Q: What does GGA-PBEsol give for the band of the antisymmetric Si-C stretch of CH3 bonded to Si (mixed with the rock of CH3 bonded to Si; the lower in wavenumber of 2 such; one mode per cell) at the reacting site after the step SiMe3Cl → SiMe3* + Cl* on clean p(2×2)-reconstructed Si(100) surface with asymmetric dimers (1.2 nm² supercell) (remark: not checked against measurements; the product may have lower forms)?
A: The infrared intensity (per cell, field normal to the surface) is 0.2 km/mol.

Task: estimate the r²SCAN result for a substitutional Sc impurity at the W site in monoclinic WO$_3$ (P2$_1$/c, No. 14) (remark: this charge state isn't settled).
Answer: local moment on the Sc atom (charge +2, in its PAW sphere) 0.00 μB and local moment on the Sc atom (charge 0, in its PAW sphere) -0.02 μB